r²SCAN+rVV10 run on C4H18Ca2Cl4O8 (P21/c, monoclinic) finished: principal EFG component V_zz at the Ca site = -2.40 ×10²¹ V/m², EFG asymmetry parameter η at the Ca site = 0.60, unsigned quadrupole coupling constant (QCC) of Ca = 2.37 MHz, maximum calcium nuclear quadrupole resonance (NQR) frequency = 0.488 MHz
r²SCAN + spin-orbit coupling run on Ac2AuP2O (C2/m, monoclinic) finished: valence-band spin splitting = 0.00 meV, spin-splitting parameter α of the valence band = 0.00 eV Å, energy separation of the spin-split conduction bands = 0.00 meV, spin-splitting parameter α of the conduction band = 0.00 eV Å
r²SCAN run on Ta2CrMn8Al (Cm, monoclinic) finished: density of electronic states at ε_F = 0.59 per eV per atom
r²SCAN run on LaPd6Sb4 (P-6m2, hexagonal) finished: imaginary part of the dielectric constant due to interband transitions at 3 eV = 11, imaginary part of the dielectric constant due to interband transitions at 5 eV = 7.5